Computed values

With r2SCAN+U, we obtain for orthorhombic Cu3O2 (Cmmm, orthorhombic) (temperature: 300) (remark: without scattering by spins) a lattice thermal conductivity in its best direction at 300 K by the Boltzmann equation in r2SCAN+U of 15.10 W/(m K), a mean lattice thermal conductivity with one isotope of each element at 300 K by the Boltzmann equation in r2SCAN+U of 9.96 W/(m K), a lattice thermal conductivity along a at 300 K by the Boltzmann equation in r2SCAN+U of 7.36 W/(m K), a lattice thermal conductivity along b at 300 K by the Boltzmann equation in r2SCAN+U of 6.92 W/(m K) and a lattice thermal conductivity along c at 300 K by the Boltzmann equation in r2SCAN+U of 15.10 W/(m K).
Calculations on the (210) face of cubic PbIn8O8 (Fm-3m, cubic) with r2SCAN yield a work function of 4.06 eV.
With PBEsol, with HSE06's band energies, we obtain for tetragonal K2PtH4 (P4/mmm, tetragonal) (carriers: electrons) an acoustic phonons' share of the electrons' resistance, to the nearest 5% of 0.00 % and an electrons' density-of-states mass on HSE06's bands of 0.42 mₑ.
With r2SCAN+rVV10, we obtain for cubic Cs4Si4Te3Se7 (P213, cubic) a magnetic moment of 0.00 μB per atom.
With r2SCAN, we obtain for tetragonal Hf2GeSiTe2 (P-4m2, tetragonal) a magnetic moment of 0.00 μB per atom.
With HSE06, we obtain for AlTa7O19 (C2/m) a calculated least direct gap of 4.30 eV, a density of 7.35 g/cm³ and an energy above competing phases of 12 meV/atom.
With r2SCAN+rVV10, we obtain for rhombohedral BaInTeI (R3m, rhombohedral) a volume of 43.3 Å³ per atom.
With HSE06, we obtain for Ba2CuMoO6 (Cmc21) (temperature: 300) a share of the heat-carrying phonons' scattering that is by four-phonon collisions at 300 K by the Boltzmann equation in HSE06 of 8.0 % and a free path beyond which half of the heat is carried at 300 K by the Boltzmann equation in HSE06 of 11.9 nm.
Calculations on rhombohedral Co2Be9B (R3m, rhombohedral) (spin-orbit: if heavy) with phonons alone in r2SCAN, at 300 K yield a phonon-limited resistivity at 300 K of 20.78 μΩ cm and a mean free path of electrons at 300 K in r2SCAN, with any correction for spin-orbit coupling of 9.7 nm.
With r2SCAN+rVV10, we obtain for monoclinic Be5Te4S (C2, monoclinic) a volume of 20.6 Å³ per atom.
Calculations on hexagonal Ti5HgB8 (P-6m2, hexagonal) with phonons alone in r2SCAN, at 300 K yield a mean free path of electrons at 300 K in r2SCAN of 17.5 nm.
With r2SCAN, we obtain for La2BiV2O8(PO4) (C2/c) a volume of 12.9 Å³ per atom.